DFT results

At the HSE06 level, the (100) Cd5STe4 surface (Imm2) (slab thickness = 4.5 Å) shows a theoretical band gap E_g of 2.81 eV.
At the PET-OMat-S+D3(BJ) (machine-learned potential) level, Hf2SnS5Se (Cm) shows a heat of formation of -1.23 eV/atom.
At the PBEsol level, a neutral C monovacancy (site 2 of 2) in Si7C4Ge3 (R3) (42-atom simulation cell) shows a theoretical largest gap near E_F of 0.401 eV and a theoretical highest occupied to lowest unoccupied eigenvalue gap of 0.000 eV.
According to LDA, the (101) Co5Si surface (P4/mmm) (slab thickness = 9.9 Å) has a density of states N(E) averaged over approximately E_F ± 0.2 eV of 1.037 states/eV per atom, a spin polarisation in the vicinity of the Fermi level of -51.72 % and a highest spin moment of any atom of 1.823 μ_B.
At the BEEF-vdW level, a two-dimensional structure of ScClI2 (C2/m) (1-layer-thick film) (remark: doubtful: it includes the strain energy of another functional's geometry) shows a heat of formation of -1.69 eV/atom.
At the PBEsol level, a neutral Al monovacancy (site 1 of 2) in HgAl2SeTe3 (P1) (35-atom simulation cell) shows a net magnetic moment of the simulation cell (spin only) of 0.998 μ_B and a highest spin moment of any atom of 0.278 μ_B.
At the PBEsol+DMFT level, Nb replacing Si in beta-Sr2SiO4 (1 out of 4) shows a largest persistent d-electron local moment in the paramagnet of 0.759 μ_B and a max. instantaneous d moment of 1.505 μ_B.
At the PBEsol+U level, CsCrSe2 (R3m) shows a highest spin moment of any atom of 3.335 μ_B.
At the HSE12s level, the (010) Sc5Se4S surface (Immm) (slab thickness = 10.7 Å) (remark: doubtful: it includes the strain energy of another functional's geometry) shows a surface energy per unit area of 0.41 J m-2.
At the r²SCAN+rVV10 level, the (100) PbB2Se4 surface (I422) (slab thickness = 7.4 Å) shows a surface energy per unit area of 0.36 J m-2.
At the r²SCAN+SOC level, a neutral Fr monovacancy in FrKAu4P2 (I-4m2) (32-atom supercell, elemental reference states) (remark: doubtful: it includes the strain energy of another functional's geometry) shows an energy of formation of 2.64 eV.
According to r²SCAN, a neutral native Ca interstitial in SrCaNI (R3m) (28-atom simulation cell) has a net magnetic moment of the simulation cell (spin only) of 2 μ_B and a highest spin moment of any atom of 0.171 μ_B.